| Formula | System | Theory | Remark | ¹¹⁵In NMR quadrupolar coupling parameter C_Q [MHz] | Quadrupolar asymmetry parameter ηQ |
|---|---|---|---|---|---|
| amorphous ternary oxide containing indium and gallium in a mole ratio of 3 to 1 | In atom (bonded to 7 O at 2.18 to 2.58 Å), defect-free, quenched sample 7 | r2SCAN | such values missed their lab check, which had only other elements; a learned potential made the glass | 122 | 0.29 |